Compound & Space group & Method & Calculated E$_{g}$ [eV] & experiment \\
\hline
chalcopyrite lithium indium ditelluride & - & HSE06 & 2.26 & band gap = 1.5 eV (tetragonal, direct) \\
BaAg$_{2}$SiO$_{4}$ & I222 & r²SCANh & 1.89 & - \\
ThMo$_{6}$Te$_{3}$Se$_{5}$ & R3 & HSE06 & 1.09 & - \\
CuAu$_{4}$Sn & R3 & r2SCAN & 0.00 & - \\